Simulation summary

We ran DFT-PBEsol on NaIrSe2 [R-3m] (remark: doubtful) and found that its mean electronic relative permittivity is 12.59 and its long-wavelength refractive index (mean over directions) is 3.548. When ordered Al1.5Ga2.5CO4 [P1] is calculated with DFT-PBEsol, the mean electronic relative permittivity is 3.785 and the long-wavelength refractive index (mean over directions) is 1.946.